Formula  Space group  System  Theory  Result
ordered W0.5Mo0.5Te2  P2_1/m  ε_[100] = +2.4%, uniaxial  PBE+D3(BJ)  longest center-to-vertex distance in the Te coordination polyhedron 2.851 Å; mean ε_trans -0.781 %
Mg2CdHgTe4  Cm  -0.75% biaxial strain in the (001) plane  PBEsol  longest center-to-vertex distance in the Te coordination polyhedron 2.827 Å; (001) out-of-plane strain 0.921 %